Calculated properties

TlV3O6(SeO3)2 in P63
functional: r2SCAN+rVV10
Se 4p electron count per atom (filled states): 2.0
band center ε_4p − E_VBM of occupied Se states: -4.80 eV
O 2p electron count per atom (filled states): 4.8
band center ε_2p − E_VBM of occupied O states: -2.56 eV

Am2BaS4 in Pnma
functional: r2SCAN+rVV10
Ba 5p electron count per atom (filled states): 6.0
EF-referenced center of mass of the occupied Ba 5p partial DOS: -12.77 eV
Am 6d electron count per atom (filled states): 2.0
Am 5f electron count per atom (filled states): 6.4
EF-referenced center of mass of the occupied Am 5f partial DOS: -0.83 eV
S 3p electron count per atom (filled states): 4.7

Ga4InPd in I4/mcm
functional: r2SCAN
Ga 4s electron count per atom (filled states): 1.2
EF-referenced center of mass of the occupied Ga 4s partial DOS: -5.87 eV
Ga 4p electron count per atom (filled states): 1.9
EF-referenced center of mass of the occupied Ga 4p partial DOS: -3.84 eV

In4Br3F in Pmn2_1
functional: r2SCAN+rVV10
F 2p electron count per atom (filled states): 5.6
band center ε_2p − E_VBM of occupied F states: -5.71 eV

Y6ZnTe3S2 in C2/m
functional: r2SCAN+rVV10
Te 5p electron count per atom (filled states): 4.6
EF-referenced center of mass of the occupied Te 5p partial DOS: -4.11 eV
S 3p electron count per atom (filled states): 4.7
EF-referenced center of mass of the occupied S 3p partial DOS: -5.26 eV

Al2ZnAgSr in Imm2
functional: r2SCAN
Ag 4d electron count per atom (filled states): 9.8
EF-referenced center of mass of the occupied Ag 4d partial DOS: -5.19 eV
Zn 3d electron count per atom (filled states): 10
EF-referenced center of mass of the occupied Zn 3d partial DOS: -7.43 eV
Al 3p electron count per atom (filled states): 2.8
EF-referenced center of mass of the occupied Al 3p partial DOS: -2.47 eV

UNiKS3 in Cmcm
functional: r2SCAN
K 3p electron count per atom (filled states): 6.0
EF-referenced center of mass of the occupied K 3p partial DOS: -14.42 eV
Ni 3d electron count per atom (filled states): 8.7
EF-referenced center of mass of the occupied Ni 3d partial DOS: -1.77 eV
U 6d electron count per atom (filled states): 2.6
U 5f electron count per atom (filled states): 2.9

Co2Y6Sb in Immm
functional: r2SCAN
Sb 5p electron count per atom (filled states): 3.8
EF-referenced center of mass of the occupied Sb 5p partial DOS: -3.36 eV

ZrNpS4 in C2/m
functional: r2SCAN+rVV10
Np 6d electron count per atom (filled states): 2.3
Np 5f electron count per atom (filled states): 3.9
band center ε_5f − E_VBM of occupied Np states: -0.60 eV
Zr 4d electron count per atom (filled states): 2.5
S 3p electron count per atom (filled states): 4.5
band center ε_3p − E_VBM of occupied S states: -2.14 eV

Ir3Nb2MgSb3 in Cc
functional: r2SCAN
Sb 5p electron count per atom (filled states): 3.6
band center ε_5p − E_VBM of occupied Sb states: -3.81 eV

Pt2GdGe2 in P4/nmm
functional: r2SCAN
Ge 4s electron count per atom (filled states): 1.4
EF-referenced center of mass of the occupied Ge 4s partial DOS: -9.54 eV
Ge 4p electron count per atom (filled states): 2.9
EF-referenced center of mass of the occupied Ge 4p partial DOS: -4.15 eV

GaNaSiO4 in P6_3
functional: r2SCAN
O 2p electron count per atom (filled states): 5.1
band center ε_2p − E_VBM of occupied O states: -2.06 eV